Calculated properties

r2SCAN+rVV10 gives the reaction H2 → H* + H* (dissociative adsorption) on bare (110) face of rutile TiO2 (1.15 nm² cell) (remark: sensitive to the slab's thickness) a Bader charge of the reacting Ti atom at the transition state of 2.31 e and a Bader charge of the reacting O atom at the transition state of -1.13 e.